Calculated properties

Q: What does DFT-HSE06 give for a random mixed crystal of BP0.238As0.762O4 (I-4)?
A: The theoretical energy gap including spin-orbit interaction is 7.08 eV, the smallest vertical energy gap at the Brillouin-zone points calculated is 8.12 eV and the theoretical bowing parameter b of the energy gap is 2.31 eV.